Calculated properties

MoWIrNi (Fmmm) by LDA (remark: doubtful: it includes the strain energy of another functional's geometry) → ΔEf -0.1 eV atom⁻¹
W₄Nb₃Mo (Cm) by HISS+SOC → calculated band gap 0.0 eV
Si₂GeSn (P3m1), ε_biax = -3% in the (101̄0) plane, all other strains zero by PET-OMat-S (machine-learned potential) → E_strain 22.71 meV atom⁻¹, direction-averaged in-plane stress σip (positive for tension) -5.195 GPa
PdCuSb₂ (P3̄m1) by PBEsol → near-Fermi-level density of states (DOS, window half-width ≈ 0.2 eV) 0.420 states/eV per atom, isotropically averaged Drude plasma energy 6.647 eV, bare in-plane plasma frequency ωp,ab 6.964 eV, ħω_p,c 5.964 eV, orientation-averaged ρλ product 10.71 10⁻¹⁶ Ω m², resistivity–mean free path product in the basal plane 9.894 10⁻¹⁶ Ω m²